r²SCAN run on Ga2GeO5 (P-1) finished: formation energy = -1.97 eV per atom
r²SCAN run on RbAg3SeBr2 (Cmme) finished: formation energy = -0.67 eV per atom
r²SCAN run on Na2PdH5 (P4/mmm) finished: formation energy = -0.26 eV per atom
r2SCAN+rVV10 run on CsSnH3 (R3m) finished: formation energy = -0.14 eV per atom
r²SCAN run on Mg5Ga3 (Pnma) finished: formation energy = -0.11 eV per atom
r²SCAN run on Ni2HfSb (P6_3/mmc) finished: formation energy = -0.54 eV per atom
r²SCAN run on Ra2AuSb (Fm-3m) finished: formation energy = -1.00 eV per atom
optB86b-vdW run on HfBrCl4 (P-1) finished: formation energy = -1.67 eV per atom
GGA-PBE run on LaPd2B2C (I4/mmm) finished: formation energy = -0.52 eV per atom
r²SCAN run on CaPtSi (Pnma) finished: formation energy = -1.01 eV per atom
r²SCAN run on CaZrF6 (calcium hexafluorozirconate) (C2/c), non-spin-polarized finished: formation energy = -4.13 eV per atom
HSE06 run on LiBeSb (F-43m) finished: formation energy = -0.36 eV per atom
r2SCAN+rVV10 run on Ag2HgI4 (silver tetraiodomercurate) (P-42m) finished: formation energy = -0.29 eV per atom
r2SCAN+rVV10 run on Ba3GeS5 (Pnma) finished: formation energy = -1.90 eV per atom
r2SCAN+rVV10 run on InNbF6 (P42/mcm) finished: formation energy = -3.02 eV per atom
r2SCAN+rVV10 run on Li13(PNO3)(PO4)3 (Pm) finished: formation energy = -2.44 eV per atom
r²SCAN run on AuSnP (Cc) finished: formation energy = -0.18 eV per atom
r²SCAN run on KAsS2 (C2/c) finished: formation energy = -0.75 eV per atom
rev-vdW-DF2 run on Sr2PtN (Cmcm) finished: formation energy = -0.60 eV per atom
r²SCAN run on BaPtSnO4 (Pnma) finished: formation energy = -1.82 eV per atom
r²SCAN run on Ba2Ti2SiO8 (Pna2_1) finished: formation energy = -3.30 eV per atom
r²SCAN run on Ta6Cu4Ga3 (P212121) finished: formation energy = -0.21 eV per atom
r2SCAN+rVV10 run on SrSbSe2F (P2_1/c) finished: formation energy = -1.93 eV per atom
r²SCAN run on GeB5O7F3 (Cmc21) finished: formation energy = -2.51 eV per atom
r2SCAN+rVV10 run on Tl2HgGaTe5 (Imm2) finished: formation energy = -0.23 eV per atom
r²SCAN run on Tl4SiO4 (thallium orthosilicate) (I-4) finished: formation energy = -1.47 eV per atom
r²SCAN run on ZrPd2Ge2 (I4/mmm) finished: formation energy = -0.59 eV per atom
r²SCAN run on monoclinic cobalt diantimonide (P2_1/c) finished: formation energy = -0.09 eV per atom [experimental value: formation enthalpy -0.188 eV/atom (single crystal, 298 K)]
GGA-PBEsol run on Li2LaAl4 (R-3m) finished: formation energy = -0.28 eV per atom
r²SCAN run on Ti4C3O (Pm-3m) finished: formation energy = -1.47 eV per atom
r²SCAN run on SrCaH2Br2 (P4mm) finished: formation energy = -1.55 eV per atom
r²SCAN run on WBeB (P-6m2) finished: formation energy = -0.29 eV per atom